Simulation summary

Rh(2,4-pentanedionate)3 surface species on (111)-oriented rhodium, acac: acetylacetonate / detailed balance with unit sticking on r²SCAN+rVV10//rev-vdW-DF2 (remark: the same calculation in rev-vdW-DF2 missed its lab check on binding energies; the slab's lower magnetic state isn't used) / common logarithm of the desorption rate coefficient k_des in s⁻¹ at 200 °C: -12.9 / common logarithm of the desorption rate coefficient k_des in s⁻¹ at 300 °C: -6.7 / common logarithm of the desorption rate coefficient k_des in s⁻¹ at 400 °C: -2.4
AlH(N(CH3)2)2(ad) on the (110) face of CoAl ending in a mixed Al–Co layer / detailed balance with unit sticking on RPBE//rev-vdW-DF2 (remark: the same calculation in rev-vdW-DF2 missed its lab check on binding energies; some starts fell apart, so it may be short-lived) / common logarithm of the desorption rate coefficient k_des in s⁻¹ at 200 °C: 0.7 / common logarithm of the desorption rate coefficient k_des in s⁻¹ at 300 °C: 3.9 / common logarithm of the desorption rate coefficient k_des in s⁻¹ at 400 °C: 6.1
Al(C2H5)2F adsorbed on Al-terminated RuAl(100) / detailed balance with unit sticking on r²SCAN+rVV10//rev-vdW-DF2 (remark: the same calculation in rev-vdW-DF2 missed its lab check on binding energies) / common logarithm of the desorption rate coefficient k_des in s⁻¹ at 200 °C: -5.5 / common logarithm of the desorption rate coefficient k_des in s⁻¹ at 300 °C: -1.3 / common logarithm of the desorption rate coefficient k_des in s⁻¹ at 400 °C: 1.7
(CH3)3CNH2 adsorbate on Mo(321) / detailed balance with unit sticking on RPBE//rev-vdW-DF2 (remark: the same calculation in rev-vdW-DF2 missed its lab check on binding energies) / common logarithm of the desorption rate coefficient k_des in s⁻¹ at 200 °C: 11.6 / common logarithm of the desorption rate coefficient k_des in s⁻¹ at 300 °C: 12.6 / common logarithm of the desorption rate coefficient k_des in s⁻¹ at 400 °C: 13.3
RuO3 adsorbate on Ru(10-15) / detailed balance with unit sticking on RPBE//rev-vdW-DF2 (remark: the same calculation in rev-vdW-DF2 missed its lab check on binding energies) / common logarithm of the desorption rate coefficient k_des in s⁻¹ at 200 °C: -32.3 / common logarithm of the desorption rate coefficient k_des in s⁻¹ at 300 °C: -23.5 / common logarithm of the desorption rate coefficient k_des in s⁻¹ at 400 °C: -17.3
SiI3OC(CH3)(CHC(CH3)(O))(ad) on the (011) face of PtSi ending in a layer of Si (b axis shortest, c axis longest) / detailed balance with unit sticking on optB88-vdW//rev-vdW-DF2 (remark: the same calculation in rev-vdW-DF2 missed its lab check on binding energies; a lower, chelated state may have been missed) / common logarithm of the desorption rate coefficient k_des in s⁻¹ at 200 °C: -10.9 / common logarithm of the desorption rate coefficient k_des in s⁻¹ at 300 °C: -5.6 / common logarithm of the desorption rate coefficient k_des in s⁻¹ at 400 °C: -1.8
SiH3Br adsorbed on Si-terminated TaSi2(10-12) / detailed balance with unit sticking on optB88-vdW//rev-vdW-DF2 (remark: the same calculation in rev-vdW-DF2 missed its lab check on binding energies) / common logarithm of the desorption rate coefficient k_des in s⁻¹ at 200 °C: 11.3 / common logarithm of the desorption rate coefficient k_des in s⁻¹ at 300 °C: 11.9 / common logarithm of the desorption rate coefficient k_des in s⁻¹ at 400 °C: 12.3
(CH3)3CNH2 adsorbate on W(110) / detailed balance with unit sticking on optB88-vdW//rev-vdW-DF2 (remark: the same calculation in rev-vdW-DF2 missed its lab check on binding energies) / common logarithm of the desorption rate coefficient k_des in s⁻¹ at 200 °C: 2.2 / common logarithm of the desorption rate coefficient k_des in s⁻¹ at 300 °C: 4.7 / common logarithm of the desorption rate coefficient k_des in s⁻¹ at 400 °C: 6.5
SiCl2 adsorbed on the Co/Si-terminated CoSi(100) surface / detailed balance with unit sticking on r²SCAN+rVV10//rev-vdW-DF2 (remark: the same calculation in rev-vdW-DF2 missed its lab check on binding energies; the slab's lower magnetic state isn't used) / common logarithm of the desorption rate coefficient k_des in s⁻¹ at 200 °C: -12.8 / common logarithm of the desorption rate coefficient k_des in s⁻¹ at 300 °C: -7.6 / common logarithm of the desorption rate coefficient k_des in s⁻¹ at 400 °C: -4.0
Si-terminated TiSi(210) (lattice constants b < c < a) with adsorbed SiCl2 / detailed balance with unit sticking on optB88-vdW//rev-vdW-DF2 (remark: the same calculation in rev-vdW-DF2 missed its lab check on binding energies) / common logarithm of the desorption rate coefficient k_des in s⁻¹ at 200 °C: -7.8 / common logarithm of the desorption rate coefficient k_des in s⁻¹ at 300 °C: -3.5 / common logarithm of the desorption rate coefficient k_des in s⁻¹ at 400 °C: -0.5
CH2NH adsorbed on the Al/Sc-terminated Al3Sc(111) surface / detailed balance with unit sticking on r²SCAN+rVV10//rev-vdW-DF2 (remark: the same calculation in rev-vdW-DF2 missed its lab check on binding energies) / common logarithm of the desorption rate coefficient k_des in s⁻¹ at 200 °C: -6.5 / common logarithm of the desorption rate coefficient k_des in s⁻¹ at 300 °C: -2.3 / common logarithm of the desorption rate coefficient k_des in s⁻¹ at 400 °C: 0.6
NHNH adsorbed on Ir(211) / detailed balance with unit sticking on rev-vdW-DF2 (remark: this method missed its lab check on binding energies) / common logarithm of the desorption rate coefficient k_des in s⁻¹ at 200 °C: -14.3 / common logarithm of the desorption rate coefficient k_des in s⁻¹ at 300 °C: -8.8 / common logarithm of the desorption rate coefficient k_des in s⁻¹ at 400 °C: -5.0
CH3CH(CH3)CH3 on the Al-terminated (110) surface of Al3Ta / detailed balance with unit sticking on rev-vdW-DF2 (remark: this method missed its lab check on binding energies) / common logarithm of the desorption rate coefficient k_des in s⁻¹ at 200 °C: 11.9 / common logarithm of the desorption rate coefficient k_des in s⁻¹ at 300 °C: 12.4 / common logarithm of the desorption rate coefficient k_des in s⁻¹ at 400 °C: 12.7
CH3NH2 adsorbed on Si-terminated IrSi(011) (axes b < a < c) / detailed balance with unit sticking on rev-vdW-DF2 (remark: this method missed its lab check on binding energies) / common logarithm of the desorption rate coefficient k_des in s⁻¹ at 200 °C: 1.1 / common logarithm of the desorption rate coefficient k_des in s⁻¹ at 300 °C: 3.7 / common logarithm of the desorption rate coefficient k_des in s⁻¹ at 400 °C: 5.6
HI adsorbed on the Ni/Si-terminated NiSi(111) surface / detailed balance with unit sticking on rev-vdW-DF2 (remark: this method missed its lab check on binding energies; some starts fell apart, so it may be short-lived) / common logarithm of the desorption rate coefficient k_des in s⁻¹ at 200 °C: 10.8 / common logarithm of the desorption rate coefficient k_des in s⁻¹ at 300 °C: 11.4 / common logarithm of the desorption rate coefficient k_des in s⁻¹ at 400 °C: 11.8
cyclo[CH(SiI3)CHCHCHCH] adsorbed on Si-terminated CoSi2(111) / detailed balance with unit sticking on optB88-vdW//rev-vdW-DF2 (remark: the same calculation in rev-vdW-DF2 missed its lab check on binding energies) / common logarithm of the desorption rate coefficient k_des in s⁻¹ at 200 °C: 7.4 / common logarithm of the desorption rate coefficient k_des in s⁻¹ at 300 °C: 9.5 / common logarithm of the desorption rate coefficient k_des in s⁻¹ at 400 °C: 11.0